First-principles data

r2SCAN run on monoclinic HfO2 (-111) twin boundary, N on O site, charge number -1, interfacial solute concentration of one atom per 1.32 nm^2 (remark: not checked against measurements; no finite-size charge correction; the two grains differ in potential) finished: E_seg at the most stable segregation site, relative to a substitutional site in bulk HfO2 (negative if bound) = -0.16 eV